{"formula": "amorphous SiO2 with 4.1 OH per nm²", "case": "MoO2Cl2 adsorbed on a full inhibitor layer of acetic acid (bound by AcOH + OH* → C2H3O2* + H2O; 3.4 per nm²), less one molecule per cell,, 1.45 nm² cell", "xc": "transition-state theory on r²SCAN+rVV10", "remark": "not checked against measurements; one patch of a glass that a learned potential made; the slab has a lower form; with estimated vibrations", "Arrhenius activation energy of molecular desorption (400 °C) [eV]": 0.83, "log10 of the prefactor of molecular desorption in s⁻¹ (400 °C)": 17.6, "log10 of the rate constant of molecular desorption in s⁻¹ (250 °C)": 9.6, "log10 of the rate constant of molecular desorption in s⁻¹ (400 °C)": 11.4, "log10 of the rate constant of molecular desorption in s⁻¹ (550 °C)": 12.5}
{"formula": "magnesium monoxide (MgO)", "sg": "Fm-3m, No. 225", "case": "Ca atom occupying a Mg lattice site (Ca_Mg), neutral, 1e20 defects/cm³", "xc": "HSE06 (partly with r²SCAN force constants) + T-matrix and Boltzmann transport", "remark": "the same calculation in r2SCAN missed its lab check", "reduction of the lattice thermal conductivity at 300 K [%]": 11, "added thermal resistivity at 300 K [m K/kW]": 2.4}
{"formula": "wurtzite GaN", "sg": "P63mc", "case": "vacancy of Ga next to a vacancy of N, in its lowest form at each charge", "xc": "HSE06 hybrid DFT", "remark": "not checked against measurements", "transition level above valence band (0/-1) [eV]": 1.41, "pressure coefficient of the transition level's height above the valence band (0/-1) [meV/GPa]": -62, "pressure coefficient of the transition level's depth below the conduction band (0/-1) [meV/GPa]": 100}
{"formula": "atomic Br adlayer on Al/Sc-terminated Al3Sc(111)", "case": "1.16 nm² cell", "xc": "RPBE//rev-vdW-DF2", "remark": "not checked against measurements", "mean formation energy per adsorbate (6.9 per nm², against Br2(g)) [eV]": -1.68, "mean formation energy per adsorbate (7.7 per nm², against Br2(g)) [eV]": -1.59, "mean formation energy per adsorbate (10.3 per nm², against Br2(g)) [eV]": -1.24}
{"formula": "bare InP(110)", "case": "reaction HfCl4 → HfCl3* + Cl* (dissociative adsorption), 1.47 nm² cell", "xc": "rev-vdW-DF2//r²SCAN+rVV10", "remark": "r2SCAN+rVV10 missed its lab check on barriers", "activation barrier (from the adsorbed state) [eV]": 0.48, "transition-state energy (relative to the separated reactants) [eV]": -0.72, "reverse barrier [eV]": 0.09}
{"formula": "reaction NH2* + O* → NH* + OH* on Si-terminated TaSi2(10-12)", "xc": "RPBE//rev-vdW-DF2", "remark": "the surface itself rearranges; the barrier may be too low, as DFT didn't follow the whole path", "activation barrier from the separately adsorbed reactants [eV]": 1.06}
{"formula": "gas-phase dissociative electron attachment e⁻ + Et2S → CH3CH2S⁻ + C2H5", "case": "parent molecule: diethyl sulfide", "xc": "r²SCAN-D4//ωB97X-D3(BJ)", "remark": "not checked against measurements", "thermochemical threshold energy at 0 K [eV]": 0.97}
{"formula": "reaction Ru(PF3)5(g) + 5 (CH3)3CNH2(g) → Ru(s) + 5 CH3CCH(g) + 5 HCN(g) + 5 PH3(g) + 15 HF(g)", "xc": "optB88-vdW//rev-vdW-DF2", "remark": "this method missed its lab check, putting depositions too far uphill", "electronic reaction energy [eV]": 36.34, "reaction free energy with each gas at 1 bar (200 °C) [eV]": 15.47, "reaction free energy with each gas at 1 bar (300 °C) [eV]": 11.74, "reaction free energy with each gas at 1 bar (400 °C) [eV]": 8.02}
{"formula": "Cu2O(100) with a bridging OH density of 5.6 nm⁻², as a model of the native oxide on Cu", "case": "reaction [C6H6N]* + MoCl5 → Cl* + [C6H6N]MoCl4 at a full inhibitor layer of aniline (bound by aniline + OH* → C6H6N* + H2O; 4.2 per nm²), 1.43 nm² cell", "xc": "HSE06-D3(BJ)//r²SCAN+rVV10", "remark": "not checked against measurements; a surface atom is drawn up, over an unknown barrier; in the adsorbed product the ligand only bridges to the surface; other bonds change too", "reaction energy (from the separated reactants to the adsorbed products) [eV]": 0.58}
{"formula": "antiperovskite Sc3SnC", "case": "r2SCAN structure", "xc": "LAK + Boltzmann transport with a constant mean free path", "remark": "the same calculation in r2SCAN missed its lab check", "ordinary weak-field Hall coefficient at 295 K (negative if electron-like) [×10⁻¹⁰ m³/C]": -3.80}
{"formula": "interstitially incorporated Ca in amorphous SiO2", "case": "charge +2, mean over cells", "xc": "r2SCAN meta-GGA", "remark": "a learned potential made the glass", "Bader charge of Ca (at the transition state of migration) [e]": 1.74, "net spin moment (at the transition state of migration) [μB]": 0, "distance from Ca to its nearest atom (at the transition state of migration) [Å]": 2.37, "strain energy of the glass (at the transition state of migration) [eV]": 1.45}
{"formula": "the gas-phase ion-pair formation e⁻ + SnBr4 → SnBr3⁺ + Br⁻ + e⁻", "xc": "r²SCAN-D4//ωB97X-D3(BJ)", "remark": "not checked against measurements", "thermochemical threshold energy at 0 K [eV]": 7.90}
{"formula": "reaction [AlF2(H2O)4]⁺(aq) ⇌ [AlF2(OH)(H2O)3](aq) + H⁺(aq)", "xc": "ωB97M-V/SMD//B3LYP-D4 with 12 explicit outer waters plus a DLPNO-CCSD(T) correction found without them", "remark": "the same calculation in ωB97M-V/SMD missed its lab check; the method's mean absolute error on like measurements is 1.9 log units", "pKa at 25 °C": 6.9}
{"formula": "H-passivated Si(001)-2×1, except at the reaction site, with a single As atom in the closest non-bonded top-layer site of the same type", "case": "reaction Cl* + H* → HCl(g) (recombinative desorption) at the two atoms of one dimer (Si-Cl and Si-H), no H on As, 2.36 nm² cell", "xc": "RPBE//r²SCAN+rVV10", "remark": "not checked against measurements", "reaction energy (to the separated products) [eV]": 2.49, "reaction energy (to the adsorbed products, before desorption) [eV]": 2.52, "desorption energy of the gaseous product [eV]": -0.03}
{"formula": "wz-AlN with a cation-site Sc concentration of 37.5%", "case": "stress-free, one quasi-random Al30Sc18N48 cell, uniform polarization reversal through the layered hexagonal structure", "xc": "HSE06 on r²SCAN+rVV10 geometries", "calculated band gap (at the transition state) [eV]": 2.86}
{"formula": "the gas-phase ion-pair formation e⁻ + Ta(NtBu)(NEtMe) → Ta(NtBu)⁻ + NEtMe⁺ (rearranged) + e⁻", "xc": "PBE0-D3(BJ)//ωB97X-D3(BJ)", "remark": "not checked against measurements", "thermochemical threshold energy at 0 K [eV]": 8.41}
{"formula": "amorphous mixed oxide of indium, gallium and zinc in the atomic proportions 1:3:6", "case": "Zn atom (neighbours O at 1.91, 1.96, 1.98 and 2.01 Å; nearest metal Zn at 2.86 Å; 3.26 Å from the defect) at interstitial H (charge 0; as H on metal; nearest metals Ga at 1.8 Å, Ga at 2.5 Å, Zn at 2.7 Å, Zn at 3.1 Å and Zn at 3.3 Å)", "xc": "r2SCAN meta-GGA", "remark": "a learned potential made the glass; this form is never the stable one in HSE06", "net s spin on the atom (in its PAW sphere) [electrons]": -0.002, "net p spin on the atom (in its PAW sphere) [electrons]": -0.002, "net d spin on the atom (in its PAW sphere) [electrons]": 0.007}
{"formula": "transition state of the gas-phase ligand exchange IrCp(CO)2 + AlCl3 → IrCl(CO)2 + AlCpCl2", "case": "singlet path, step 2 of 2", "xc": "ωB97X-D3(BJ)", "Al-C distance (bond that the reaction forms) [Å]": 1.99, "Al-C Mayer bond order (bond that the reaction forms)": 1.12}
{"formula": "cation-codoped polar orthorhombic HfO2 containing La (6.25% of cation sites) and Ta (6.25% of cation sites)", "case": "stress-free, one quasi-random Hf28La2Ta2O64 cell, single domain, axis 1 the long one and 3 along the polarization as counted from fluorite", "xc": "r2SCAN meta-GGA", "remark": "not checked against measurements", "piezoelectric constant e33 [C/m²]": -1.46, "piezoelectric constant e31 [C/m²]": -2.17, "piezoelectric constant e32 [C/m²]": -1.49, "piezoelectric constant e15 [C/m²]": -0.33, "piezoelectric constant e24 [C/m²]": 0.65}
{"formula": "an O vacancy in amorphous In-Ga-Zn oxide (In:Ga:Zn = 10:1:1)", "case": "177-atom sample no. 1, Fermi level at the conduction band minimum, against ½O2", "xc": "HSE06 (relaxed in HSE06)", "remark": "a learned potential made the glass; not checked against measurements", "formation energy at the most stable site (charge +2) [eV]": 1.54, "formation energy at the most stable site (charge 0) [eV]": 2.46}
{"formula": "Mo self-diffusion along the coincidence interface of Mo(110) with N-terminated wurtzite AlN(000-1)", "case": "matched at 6:5 surface cells, rotated by 19.5°, AlN strained by 1.4% and -0.6%", "xc": "RPBE", "remark": "the same calculation in r2SCAN missed its lab check; an idealized interface", "formation energy of the Mo vacancy [eV]": 0.50, "formation energy of the Mo self-interstitial [eV]": 4.29}
{"formula": "hydrogenated amorphous Si network (H12Si108) in which 10% of the atoms are H", "case": "one NH3 molecule, at one cell's bottleneck, centred 1.01 Å from the nearest atom of the undisturbed glass, closest contact N to Si 1.89 Å, at the transition state", "xc": "r²SCAN+rVV10", "remark": "a learned potential made the glass; bonds of the glass change; for the intact gas, which may also react with the glass; the gas only turns or shifts at the saddle; the barrier is only a lower bound for its path; a lower path may be missing; the top is approximate, as no saddle converged", "harmonic wavenumber of the guest with the glass held still (7th highest mode) [cm-1]": 790, "harmonic wavenumber of the guest with the glass held still (8th highest mode) [cm-1]": 740, "harmonic wavenumber of the guest with the glass held still (9th highest mode) [cm-1]": 490, "harmonic wavenumber of the guest with the glass held still (10th highest mode) [cm-1]": 220, "harmonic wavenumber of the guest with the glass held still (11th highest mode) [cm-1]": 170}
{"formula": "peroxide state of self-trapped holes (charge +2) in amorphous Ga-Zn oxide with cation ratio Ga:Zn = 5:1", "case": "on atoms within a few Å of an O site at the top of the valence band, originally bonded to Ga at 1.90 Å, Ga at 1.90 Å, Zn at 2.07 Å, Ga at 2.29 Å", "xc": "r2SCAN meta-GGA", "remark": "a learned potential made the glass; not checked against measurements, and a related check on crystals missed; a single hole may be bound too weakly; one site in one model", "transition level below conduction band (+2/+1) [eV]": 2.14, "transition level above valence band (+2/+1) [eV]": 0.12}
{"formula": "ScBe5", "sg": "P6/mmm", "case": "r2SCAN structure", "xc": "LAK", "mean Fermi velocity [×10⁵ m/s]": 7.29}